1. BiSc6Se3 in P21/m, No. 11: PET-OMat-S (machine-learned potential) ΔH_f -1.0 eV per atom
2. IrTaO4 in C2/m, No. 12, neutral Ir-on-Ta antisite (Ir_Ta), 48-atom cell, from the pure elements: PBEsol (remark: doubtful) formation energy E_f 8.4 eV
3. Ca3Sb2P in P63, No. 173: BEEF-vdW V/N 31 A^3/atom
4. Zr6MnSi2 in P31m, neutral Si vacancy, 27-atom cell, from the pure elements: SCAN+rVV10 (remark: doubtful: it includes the strain energy of another functional's geometry) formation energy E_f 3.5 eV
5. Nb3In in P4/mmm: r2SCAN+D3(BJ) N(E) within ~0.4 eV of E_F 0.605 states/eV per atom
6. Ga6AlAs5Sb2 in R3m, Ge substituting for Al, 1 in 4: r2SCAN cell length a 4.124 Å, c 70.36 Å, doped-site bond distance d_avg, averaged over the 4 nearest neighbours 2.643 Å, ΔV_atom/V_atom 0.448 %
7. Co3Fe2Mn (110) surface in P4/mmm, No. 123, 8.0 Å film: HSE06 N(E) within ~0.2 eV of E_F 0.242 states/eV per atom, maximum spin magnetic moment on a single atom 4.079 μ_B
8. AlGaInP3 (010) surface in Cc, No. 9, 17.8 Å film: PET-OMat-S+D3(BJ) (machine-learned potential) surface energy γ 1.0 J/m²
9. AlV5 in Cmmm, No. 65: PBEsol (remark: without LO-TO splitting) top zone-centre optical mode 390 1/cm
10. W2Mo4SrS8 in P-1, No. 2: r2SCAN ΔH_f -1.0 eV per atom
11. CdSr2Sb2 in Cmc21, No. 36: PBEsol average electron effective mass 0.26 m₀
12. RuMo2Ti2 (110) surface in I4/mmm, No. 139, 6.5 Å film: HSE06 N(E) within ~0.2 eV of E_F 0.552 states/eV per atom
13. CuIrB in Fdd2, No. 43: HSE06 calculated E_g 0.0 eV
14. Al2Au4ScMg in R-3m, No. 166, neutral Mg-site vacancy (V_Mg), 32-atom cell, from the pure elements: PBEsol formation energy E_f 1.2 eV
15. NiYSi in I41md, No. 109, Cu incorporated on the Ni sublattice (Cu_Ni), 1 in 10: HSE06 N(E) within ~0.4 eV of E_F 0.489 states/eV per atom
16. TlCuBiCl6 in C2: PBEsol θ_D^el 114.2 K
17. copper germanate (CuGeO3), Cr incorporated on the Cu sublattice (Cr_Cu) in a sheet, 1 in 6: r2SCAN+rVV10 (remark: doubtful) electron work function 5.4 eV
18. vysotskite (PdS) in P42/m: PBE0 calculated largest E_g near the Fermi energy 1.524 eV, calculated energy gap between occupied and unoccupied states 1.524 eV [experiment: band gap 1.6 eV]
19. Ga3Al5As8 in Pmm2, neutral Ga vacancy (site 2 of 2), 64-atom cell: r2SCAN average outward relaxation of the first-neighbor shell around the defect -0.146 Å, max. displacement of host atoms 0.156 Å
20. VIr3 in Pm-3m, (311) surface, 3.4 Å film: HSE06 (remark: doubtful: it includes the strain energy of another functional's geometry) surface energy γ 3.4 J/m²
21. Al2AgZr2 (100) surface in P4/mbm, No. 127, 13.2 Å film: PBEsol surface energy γ 2.0 J/m²
22. neptunium monoxide (NpO) in Fm-3m, No. 225: r2SCAN (remark: doubtful) N(E) within ~0.4 eV of E_F 0.856 states/eV per atom, spin polarisation near the Fermi level 42.27 %
23. zinc gallate (ZnGa2O4) in Imma, No. 74, Al incorporated on the Zn sublattice (Al_Zn), 1 in 4: HSE06 calculated largest E_g near the Fermi energy 2.933 eV, calculated energy gap between occupied and unoccupied states 0.000 eV
24. Bi2MgF12 in P-1, No. 2, O incorporated on the F sublattice (O_F) (site 4 of 6), 1 in 24: GW (G₀W₀@r2SCAN) calculated largest E_g near the Fermi energy 4.691 eV, calculated energy gap between occupied and unoccupied states 4.691 eV